DFT results

Q: What does r²SCAN give for Cr₂WV (Fm3̄m)?
A: The lattice parameter along the a axis is 5.915 angstrom, the calculated density is 10.87 g cm⁻³ and the mean NN distance is 2.561 angstrom.

Task: estimate the r²SCAN result for Al₂Ga₄PSb₅ (P3m1).
Answer: lattice parameter along the a axis 4.275 angstrom, c-axis length 20.93 angstrom, calculated density 4.875 g cm⁻³ and mean NN distance 2.583 angstrom

Task: estimate the r²SCAN result for Zr₂ScMgC (P4/mmm).
Answer: lattice parameter along the a axis 4.607 angstrom, c-axis length 4.573 angstrom, calculated density 4.512 g cm⁻³ and mean NN distance 2.485 angstrom

Task: estimate the r²SCAN result for BiSbV₂O₈ (P2).
Answer: lattice parameter along the a axis 5.266 angstrom, b-axis length 5.636 angstrom, c-axis length 6.563 angstrom, calculated density 4.831 g cm⁻³, mean NN distance 1.767 angstrom and angle between the a and c axes of the conventional cell 98.36 degrees